DFT results

crystal	case	theory	remark	result
AlN (101̄0) surface, bare before adsorption, with 8.6 × 10¹⁴ F atoms/cm² adsorbed	surface unit cell of 0.93 nm²	r2SCAN+rVV10	a rebuilt layer, which a real surface needn't reach; from a provisional projection	mean ICOHP of the intact back bonds to N before the modification (surface Al bonded to 1 F of the added atoms) -5.99 eV; mean ICOHP of the intact back bonds to N after the modification (surface Al bonded to 1 F of the added atoms) -5.94 eV
fcc Rh(111)/TiN(001)/fcc Rh(111) junction with 4 atomic layers of rock-salt TiN	stacking sequence from the bottom, 16:11:16 surface-cell match, coherency strain at most 1.6%, relative azimuthal rotation of close-packed rows between neighbours 4° then 4°, twin relationship between the leads	PBEsol + Landauer transport	the same calculation in r2SCAN missed its lab check on sharp joins of pure metals; an idealized interface	specific resistance 2.37 fΩ m²; mean electron reflection probability 84.0 %; Landauer conductance per area 0.3547 ×10¹⁵ S/m²
Mg/Zr co-substituted wurtzite AlN with cation-site fractions of 4.17% Mg and 4.17% Zr	single-domain, fully relaxed Al₄₄Mg₂Zr₂N₄₈ supercell, one special quasi-random structure	HSE06	not checked against measurements	elastic constant C11 379 GPa; elastic constant C12 142 GPa; elastic constant C13 115 GPa; elastic constant C33 337 GPa; elastic constant C44 115 GPa
gaseous Cu(acac)(NH3)	name: (acetylacetonato)(ammine)copper	PBE0-D3(BJ)//ωB97X-D3(BJ)	not checked against measurements; the ion is at best metastable	anion vertical detachment energy (the anion is in loosely held pieces) 1.07 eV
gaseous AsCl2(NCO)	name: dichloro(isocyanato)arsine	ωB97X-D3(BJ)	-	zero-point energy 0.448 eV; lowest harmonic wavenumber 23 cm-1; highest harmonic wavenumber 2328 cm-1
reaction 2 Ni(acac)2(g) + 7 Al(CH3)3(g) + 4 H2(g) → Ni2Al3(s) + 4 AlH2(acac)(g) + 21 CH3(g)	acac: acetylacetonate	CCSD(T) with measured sublimation enthalpies and rev-vdW-DF2's formation energy of the solid	-	reaction enthalpy at 298 K 27.04 eV
solid Cr(hfac)3	molecular crystal, space group P21/c, 4 formula units per primitive cell	r2SCAN+rVV10//rev-vdW-DF2	the same calculation in rev-vdW-DF2 missed its lab check on differences between like compounds	static sublimation energy (no vibrations) 155.5 kJ/mol; sublimation enthalpy at 298 K (estimated as the static energy minus 2RT) 150.6 kJ/mol
clean tungsten (110) surface	ordered monolayer of the amine C4H11N (R-NH2 → RNH2*, R = butyl)	r2SCAN+rVV10 on rev-vdW-DF2 geometries	this kind of calculation missed its lab check	packing density with the lowest energy per molecule (out of 3.54, 4.04 and 4.72) 3.54 molecules/nm²